the gas-phase dissociative ionization e⁻ + SbH2(SMe) → SbH2 + SMe⁺ + 2 e⁻
functional: ωB97M-V//ωB97X-D3(BJ)
remark: not checked against measurements
thermochemical threshold energy at 0 K: 11.53 eV

clean Rh(111), surface Rh atom (bonded to H and 9 Rh, and to Si of the adsorbate; 0.1 Å above the adsorbate-free surface's top heavy atom; one of 2 alike) beside reacted SiH2(NMe2)2 (split into C4H12N2Si (on Rh) and 2 × H (on Rh)), coverage 1.01 per nm²
functional: r2SCAN+rVV10
remark: other products may be lower
bond length Rh-H: 1.79 Å
shortest bond length Rh-Rh: 2.69 Å
longest bond length Rh-Rh: 2.74 Å
bond length Rh-Si (to the adsorbate): 2.29 Å

amorphous phase of In-Ga-Zn-O with 10:1:1 cation stoichiometry, O atom (bonded to 4 In; to 3 In without the defect; 3.88 Å from the defect) at an O vacancy (charge +2; the missing O was bonded to 4 In; nearest metals In at 2.3 Å, In at 2.4 Å, In at 2.4 Å, In at 2.8 Å and In at 3.4 Å)
functional: r2SCAN
remark: not checked against measurements; a learned potential made the glass; without the cell's charged background, about 0.2 eV higher per unit of positive charge; with the core hole its sign may differ
initial-state O 1s binding-energy shift (relative to its element's mean in the defect-free film): -0.18 eV
initial-state O 1s binding-energy shift (relative to the same atom without the defect): -0.04 eV

boron at the coincidence interface joining Rh(111) to bcc Ta(110), one solute atom per 0.75 nm², matched at 6:5 surface cells, rotated by 19.5°, Ta strained by -0.4% and -2.4%
functional: RPBE
remark: the same calculation in r2SCAN missed its lab check; an idealized interface, with no sites tried inside the Ta; the conductor would break within itself first
Rice-Wang change in the work of separation per solute atom (negative if embrittling) (solute on the Ta fracture surface): 0.46 eV

clean Si(001) 2×1, reaction AsH3(g) → AsH2* + H* (dissociative adsorption; AsH2 goes to the Si atom and H to the P atom) at the two atoms of one dimer (bare Si and bare P), 2.36 nm² cell
functional: r2SCAN+rVV10
remark: not checked against measurements; the adsorbed state is at another site
adsorption energy before reaction (negative if bound): -0.92 eV

indium gallium oxide (amorphous, 1 In per 2 Ga), In atom (with a share of the trapped electrons; neighbours O at 2.12, 2.15, 2.18 and 2.62 Å; nearest metal In at 2.72 Å; 2.85 Å from the defect) at interstitial H (charge -1; as a hydroxyl; nearest metals Ga at 2.4 Å, In at 2.5 Å, In at 2.8 Å, Ga at 2.9 Å and Ga at 3.0 Å)
functional: HSE06 ΔSCF on r2SCAN geometries
remark: not checked against measurements; a learned potential made the glass; it may ionize in a larger cell; metals trap two of the electrons, and in HSE06 such forms are almost never as stable as charge +1; without the cell's charged background, about 0.2 eV higher per unit of positive charge
core-level In 3d binding-energy shift (relative to its element's mean in the defect-free film): -0.90 eV

gaseous TiCl(OMe), name: chloro(methoxo)titanium
functional: ωB97M-V//ωB97X-D3(BJ)
Ti 4s share of the extra electron's orbital in the relaxed anion: 59 %
Ti 3d share of the extra electron's orbital in the relaxed anion: 36 %
share of the extra electron's orbital in the relaxed anion that lies outside the free atoms' occupied shells: 5 %
root-mean-square radius of the extra electron's orbital in the relaxed anion: 2.2 Å

hydroxylated α-cristobalite SiO2(101) (single silanols, 4.9 OH/nm²), band of the umbrella of SiH3 bonded to O (one mode per cell) at the reacting site after the step O-H* + SiH3(NiPr2) → O-SiH3* + HNiPr2, 1.6 nm² cell
functional: PBEsol
remark: not checked against measurements; the product may have lower forms
infrared intensity (per cell, field normal to the surface): 150 km/mol

Ti(C6H6)2 adsorbed on N/Ti-terminated TiN(100)
functional: RPBE//rev-vdW-DF2
remark: the same calculation in rev-vdW-DF2 missed its lab check
adsorption energy (negative if bound): 0.44 eV
formation energy (against Ti(s), CH4(g) and H2(g)): 14.88 eV

Al(C2H5)3 + N2H4 → Al(NH2NH)(C2H5)2 + C2H6 (gas-phase protonolysis)
functional: transition-state theory with Eckart tunneling on r2SCAN-D4//ωB97X-D3(BJ)
remark: the same calculation in ωB97M-V missed its lab check on rates
log10 of the rate constant in cm³ molecule⁻¹ s⁻¹ (100 °C, high-pressure limit): -14.2
log10 of the rate constant in cm³ molecule⁻¹ s⁻¹ (200 °C, high-pressure limit): -14.3
log10 of the rate constant in cm³ molecule⁻¹ s⁻¹ (300 °C, high-pressure limit): -14.3
log10 of the rate constant in cm³ molecule⁻¹ s⁻¹ (400 °C, high-pressure limit): -14.2

monoclinic HfO2(-111) hydroxylated to 2.3 bridged and 2.3 terminal OH groups/nm², O atom (bonded to C) of intact adsorbed tricarbonyl(2,3-dimethylbutadiene)ruthenium, coverage 0.76 per nm²
functional: HSE06 ΔSCF on r2SCAN+rVV10 geometries
remark: its lab check passed, but had no case like this
core-level O 1s binding energy (from the vacuum level of the adsorbate-free surface, calibrated to one measured line): 539.36 eV
core-level O 1s binding-energy shift (relative to the substrate's own line): 4.16 eV

C14 TiZn2
functional: RPBE//rev-vdW-DF2
remark: only collinear orders in a small cell were searched
net magnetic moment per formula unit: 1.22 μB
largest atomic moment: 1.08 μB

nitrogen-on-oxygen substitutional defect in amorphous indium-gallium-zinc oxide (In:Ga:Zn molar ratio of 3:1:2), at an O site originally bonded to Zn at 1.93 Å, Zn at 1.94 Å, In at 2.05 Å
functional: HSE06
remark: a learned potential made the glass; not checked against measurements, and a related check on crystals missed; one site in one model
reaction energy of filling the O vacancy (negative if favourable) (from ½N2, charge 0 when empty and -1 when filled, Fermi level at the conduction band minimum): 1.01 eV
reaction energy of filling the O vacancy (negative if favourable) (from ½N2, charge +2 when empty and -1 when filled, Fermi level at the conduction band minimum): 0.80 eV

gaseous Ir(iPr-amd)(CO), name: carbonyl(N,N'-diisopropylacetamidinato)iridium
functional: ωB97X-D3(BJ)
Hirshfeld charge on the Ir atom: 0.06 e
Hirshfeld charge on the N,N'-diisopropylacetamidinato ligand: 0.05 e
Hirshfeld charge on the carbonyl ligand: -0.11 e

the gas-phase dissociative electron attachment e⁻ + SrMe → Sr + CH3⁻
functional: PBE0-D3(BJ)//ωB97X-D3(BJ)
remark: not checked against measurements
thermochemical threshold energy at 0 K: 1.60 eV

In3AlAs4 in P-43m, Ge on As's site, an ordered alloy, in the growth that favours it most, with chemical potentials relative to the elements of 0 eV for Ge and -0.72 eV for As
functional: r2SCAN+rVV10 with HSE06 band edges
remark: not converged with the cell's size; not checked against measurements
formation energy with Fermi level at valence band top (charge 0): 1.13 eV